Simulation summary

Mg2Pt8Sb in P4/mmm / DFT-r2SCAN / Pt–Sb nearest-neighbor distance 2.70 Å / Mg–Pt nearest-neighbor distance 2.77 Å / shortest Pt–Pt bond length 2.77 Å